| compound | space group | method | V/N [Å³ per atom] |
|---|---|---|---|
| In4CuO7 | C2/m | DFT-PBEsol | 14 |